Crystal	Symmetry	System	Theory	Result
ordered HfS0.5Se1.5	No. 156	-1% biaxial strain in the (0001) plane	r2SCAN+D3(BJ)	elastic strain energy 2.578 meV per atom; avg. in-plane stress (+ = tension) -1.638 GPa
CoSnO3	No. 148	-1% uniaxial strain along [0001]	PET-OMat-S (machine-learned potential)	elastic strain energy 0.542 meV per atom; uniaxial stress σ (positive in tension) -1.461 GPa